DFT results

GFN1-xTB (tight binding) run on In₂AlGaP₂As₂ [Pm, #6] finished: enthalpy of mixing ΔH_mix from the Pmn21 end members InGaPAs and InAlPAs = -16.71 meV per atom